With HSE06, we obtain for ilmenite-type LiAsO$_{3}$ in R-3 a heat of formation of -1.62 eV per atom. Calculations on MnPtAs in F-43m with r2SCAN yield a heat of formation of -0.50 eV per atom. With r²SCAN+rVV10, we obtain for Ba$_{2}$TeO$_{3}$ in Imm2 a heat of formation of -2.23 eV per atom. Calculations on InTh2Te6 in Immm with r²SCAN+rVV10 yield a heat of formation of -1.03 eV per atom. Calculations on BiU$_{2}$O$_{2}$ in I4/mmm with r2SCAN yield a heat of formation of -2.43 eV per atom. Calculations on Hg$_{2}$CdSe$_{2}$Cl$_{2}$ in Ibam (spin-restricted) with PBE yield a heat of formation of -0.57 eV per atom. With r2SCAN, we obtain for VCr in Cmmm a heat of formation of 0.06 eV per atom. With r2SCAN, we obtain for Li4Sr3Sb4 in Immm a heat of formation of -1.04 eV per atom.